We ran GGA-PBEsol on TaIrCu$_4$ in F$\bar{4}$3m and found that its incompressibility is 238 GPa.